Computed values

| crystal | symmetry | system | method | remark | substitution energy E_sub [eV] |
|---|---|---|---|---|---|
| ZrNiCuAl | #216 | Ga-on-Al substitution (Ga_Al), site fraction 1/8 | r²SCAN | - | 0.24 |
| Sc₃Pt₂Al | #12 | Cd-on-Al substitution (Cd_Al), site fraction 1/6 | r²SCAN+SOC | doubtful: it includes the strain energy of another functional's geometry | 0.52 |
| L10 NiFe | P4/mmm | As substituting for Fe, 1 in 16 | r²SCAN+rVV10 | doubtful: it includes the strain energy of another functional's geometry | 0.02 |
| Zr₅Rh₂Pt | #69 | Au-on-Rh substitution (Au_Rh), site fraction 1/8 | SevenNet-0 (machine-learned potential) | doubtful: it relaxed to a cell whose proportions differ from the given one's by over 8% | 0.50 |
| MgCdZn₂S₄ | #121 | Cu-on-Zn substitution (Cu_Zn), site fraction 1/8 | PBEsol | - | 1.84 |
| PuS | Fm-3m | N substituting for S, 1 in 16 | LDA | doubtful: it includes the strain energy of another functional's geometry | 1.38 |
| CsBeBr₃ | #160 | Se-on-Br substitution (Se_Br), site fraction 1/27 | HSE06 | doubtful: it relaxed to a cell whose proportions differ from the given one's by over 8% | 2.41 |
| KNaPtTe₂ | #36 | Cl-on-Te substitution (Cl_Te) (7-fold site), site fraction 1/12 | r²SCAN+D3(BJ)-ATM | doubtful: it includes the strain energy of another functional's geometry | -0.11 |